LiSe₂V (space group R3m) by PET-OMAD-S+D3(BJ) (machine-learned potential) => formation energy -0.99 eV/atom